Computed values

r²SCAN+U gives Fe₂Ca₂NaO₅ (P1̄) a mean atomic volume of 12 Å³ per atom.
r2SCAN meta-GGA gives Mn₄ZrSc (P3̄m1) a mean atomic volume of 17 Å³ per atom.